Simulation summary

Calculations on the reaction Ir(MeCp)(cod)* → Ir(cyclo[C(CH2)CHCHCHCH])(cod)* + H* on Ir(211) (cod: 1,5-cyclooctadiene) with optB88-vdW//rev-vdW-DF2 (remark: this method puts whole depositions too far uphill) yield a ΔE of reaction with adsorbates at infinite separation of -0.88 eV.
Calculations on CHNH(ads) → CNH(ads) + H(ads) on RhAl(110) with mixed Al/Rh termination with r²SCAN+rVV10//rev-vdW-DF2 (remark: not checked against measurements) yield a ΔE of reaction with adsorbates at infinite separation of 0.07 eV.
With RPBE//rev-vdW-DF2, we obtain for the surface step MoI<sub>4</sub>* + Si* ⟶ MoI<sub>3</sub>* + SiI* on tetragonal MoSi<sub>2</sub>(112) terminated by Si (remark: this method puts whole depositions too far uphill; the surface itself rearranges) a ΔE of reaction with adsorbates at infinite separation of -1.55 eV.
Calculations on the reaction [C2H5S]* + Ru(EtCp)2 → EtCp* + [C2H5S]Ru(EtCp) (Ru(EtCp)2 = bis(ethylcyclopentadienyl)ruthenium) at a full inhibitor layer of ethanethiol (bound by EtSH → C2H5S* + ½ H2; 6.1 per nm²) on bare Cu(111) surface (A = 1.48 nm² per cell) with r²SCAN+rVV10 (remark: not checked against measurements; a surface atom is drawn up, over an unknown barrier) yield an E(separated products) − E(separated reactants) of 4.39 eV.
Calculations on the reaction O-[C3H9Si]* + Hf(NMe2)4 → O-Hf(NMe2)3* + [C3H9Si]NMe2 (Hf(NMe2)4 = tetrakis(dimethylamido)hafnium) at a full inhibitor layer of methoxytrimethylsilane (bound by SiMe3(OMe) + H* → SiC3H9* + CH4O; 2.5 per nm²) on amorphous HfO<sub>2</sub> with 6.7 OH/nm² (A = 1.19 nm² per cell) with r²SCAN+rVV10 (remark: not checked against measurements; one patch of a glass that a learned potential made; other bonds change too) yield a final-state energy with products adsorbed, relative to reactants at infinite separation of -0.34 eV and an E(separated products) − E(separated reactants) of -0.22 eV.
With r²SCAN+rVV10, we obtain for the reaction O-[C4H12NSi]* + MoCp2H2 → O-MoH(C5H5)2* + [C4H12NSi]H (MoCp2H2 = bis(cyclopentadienyl)dihydridomolybdenum) at a full inhibitor layer of bis(dimethylamino)dimethylsilane (bound by SiMe2(NMe2)2 + H* → SiC4H12N* + C2H7N; 1.8 per nm²), less one molecule per cell, on amorphous Al<sub>2</sub>O<sub>3</sub> with 7.2 OH/nm² (A = 1.11 nm² per cell) (remark: not checked against measurements; one patch of a glass that a learned potential made; the slab has a lower form) a final-state energy with products adsorbed, relative to reactants at infinite separation of 1.51 eV and an E(separated products) − E(separated reactants) of 1.85 eV.
Calculations on WO<sub>2</sub>Cl<sub>2</sub>* + Zn* → WO<sub>2</sub>Cl* + ZnCl* on W(110) with r²SCAN+rVV10//rev-vdW-DF2 (remark: this method puts whole depositions too far uphill; a pose with a barely broken bond is lower) yield a ΔE of reaction with adsorbates at infinite separation of -0.18 eV.
Calculations on the reaction acac* → CH3CCHC(CH3)O* + O* on Al-terminated θ-CuAl2(001) (acac: acetylacetonate) with r²SCAN+rVV10//rev-vdW-DF2 (remark: not checked against measurements; the surface itself rearranges) yield a ΔE of reaction with adsorbates at infinite separation of -1.34 eV.
Calculations on the reaction Mo(N(CH3)2)* + H* → Mo* + HN(CH3)2* on Si-terminated Mo5Si3(110) with r²SCAN+rVV10//rev-vdW-DF2 (remark: this method puts whole depositions too far uphill) yield a ΔE of reaction with adsorbates at infinite separation of 1.19 eV.
Calculations on the reaction H2 → H* + H* (on the surface's metal atoms) on Ru(0001)-(2×2)-O (0.25 ML, hcp sites) (A = 1.01 nm² per cell) with optB88-vdW//r²SCAN+rVV10 (remark: not checked against measurements) yield an energy of the adsorbed products relative to the separated reactants, with surface annealing of -0.55 eV.
With r²SCAN+rVV10//rev-vdW-DF2, we obtain for cyclo[C(CH<sub>3</sub>)(SiCl<sub>2</sub>)CHCHCHCH]* → cyclo[C(CH<sub>3</sub>)(SiCl)CHCHCHCH]* + Cl* on the Sc/Si-terminated ScSi(010) surface (axes c < a < b) (remark: not checked against measurements; the program warned about an electronic state) a ΔE of reaction with adsorbates at infinite separation of 0.18 eV.
Calculations on the reaction N-H* + HfCl4 → N-HfCl3* + HCl on amorphous Si<sub>3</sub>N<sub>4</sub> with 4.3 NH<sub>2</sub> and 4.3 NH per 100 Å² of surface (A = 1.16 nm² per cell) with HSE06-D3(BJ)//r²SCAN+rVV10 (remark: not checked against measurements; its edge-sharing tetrahedra may be unusually reactive; one patch of a glass that a learned potential made; the slab has a lower form) yield a final-state energy with products adsorbed, relative to reactants at infinite separation of -1.51 eV, an E(separated products) − E(separated reactants) of -1.02 eV and a desorption energy E<sub>des</sub> of the gas-phase product of 0.49 eV.